Computed values

DFT (PBEsol) run on PdAg4Sn intermetallic (C2/m) finished: frequency of the lowest Γ-point optical mode (negative values denote imaginary frequencies) = 74.36 cm^-1